According to PBEsol on HSE06 geometries, a substitutional Pt dopant adjacent to a substitutional Te dopant in diamond cubic silicon in Fd-3m (charge +1, spin 1/2, about Cs symmetry, nucleus: Si with 3 Si at 2.32 to 2.36 Å and 1 Pt at 2.33 Å, 2.33 Å from the atom with the most spin) (remark: the isotropic part lacks core polarization) has an isotropic ²⁹Si hyperfine coupling a of -43.6 MHz and an axial ²⁹Si hyperfine coupling b (A∥ = a + 2b) of -16.4 MHz. According to RPBE + harmonic transition-state theory on rescaled rev-vdW-DF2 geometries and vibrations, outward diffusion of F at the Si-terminated IrSi(011) surface (axes b < a < c, 1.3 F atoms/nm², from its most stable site up to 2.15 Å deep to that on the surface) (remark: not checked against measurements; a host atom moved far off its site; the saddle leads to a state with a displaced host atom) has a log10 of the rate constant in s⁻¹ (200 °C) of -3.7, a log10 of the rate constant in s⁻¹ (300 °C) of -0.8 and a log10 of the rate constant in s⁻¹ (400 °C) of 1.2. According to PBEsol on HSE06 geometries, an Al substitutional on Zr adjacent to a Ga substitutional on Zr in m-zirconium oxide (charge -1, spin 1/2, about C1 symmetry, nucleus: O with 1 Al at 1.94 Å and 1 Zr at 2.23 Å, with the most spin) (remark: this charge is never the stable one) has an isotropic ¹⁷O hyperfine coupling a of -27.0 MHz, an axial ¹⁷O hyperfine coupling b (A∥ = a + 2b) of -96.9 MHz, a quadrupole coupling eQVzz/h of ¹⁷O of -10.4 MHz and a net spin on the atom (in its Voronoi cell) of 0.649 electrons. At the HISS level, a C substitutional on Si adjacent to an interstitial H atom in α-quartz silicon dioxide in P3<sub>2</sub>21 (total magnetic moment 1 μB for q = 0 and 0 μB for q = -1, metastable configuration at q = 0) (remark: one charge is never the lowest (negative U); the carrier moves to other atoms on the way, and a lower barrier may exist; such barriers missed their lab check, and real ones can be far lower) shows a Marcus capture barrier (hole capture at charge -1) of 0.52 eV. At the r2SCAN+rVV10 level, a freestanding (101)-oriented HfO<sub>2</sub> thin film 12 cation layers thick, cut from the ferroelectric orthorhombic Pca2_1 phase (P along c, 1 F⁻ adsorbed on the P+ surface and 1 F substituting for O on the P− surface per 36 Å²) (remark: not checked against measurements; the bare film is only metastable) shows an energy change from the bare film (per pair of charges put on the faces, taking up HF and giving off H2O, negative if favorable) of -5.193 eV and a change in ionisation energy from the bare film (from the bulk band edge, mean of both faces) of 0.54 eV. At the r2SCAN-D4/SMD//B3LYP-D4 level, HF-mediated Ti–O bond scission in the TiO<sub>2</sub> model cluster Ti(OH)<sub>2</sub>F-OTi(OH)<sub>3</sub> in water (3 extra explicit H2O, [etchant] = 1 M, incoming ligand coordinates to the metal first) (remark: this method missed its lab check; includes the metal's uptake of water; the metal may hold too few waters; forms with a further bridge, which can be much lower, were left out) shows a Gibbs energy of the reactant complex relative to the separated reactants (25 °C) of -12.6 kJ/mol, a Gibbs energy of the first transition state relative to the separated reactants (Ti-F forms, 25 °C) of -4.8 kJ/mol, a Gibbs energy of the intermediate relative to the separated reactants (with the bond whole and a new group other than water on the metal, 25 °C) of -51.9 kJ/mol, a Gibbs energy of the second transition state relative to the separated reactants (Ti-O breaks, 25 °C) of 5.9 kJ/mol and a Gibbs energy of the product complex relative to the separated reactants (25 °C) of -27.1 kJ/mol. According to rev-vdW-DF2, the Rh(100) surface reaction between an adsorbed hfac ligand and CH<sub>3</sub>OH* that produces H(hfac)* and CH<sub>3</sub>O* (Hhfac: hexafluoroacetylacetone (enol), hfac: hexafluoroacetylacetonate) (remark: this method missed its lab check; a lower minimum lies just before the saddle; the top lies below the separated reactants or products) has an activation barrier from the separately adsorbed reactants of -0.07 eV. According to rev-vdW-DF2, the band of the twist of NH2 bonded to Hf and Si (one mode per cell) at the reacting site after the step N-H* + HfCl4 → N-HfCl3* + HCl on amorphous Si3N4 with 4.3 NH2 and 4.3 NH per nm² (1.2 nm² cell) (remark: such values missed their lab check in r2SCAN+rVV10; one small patch, and a learned potential made the glass; the product may have lower forms) has a harmonic wavenumber of 908 cm-1.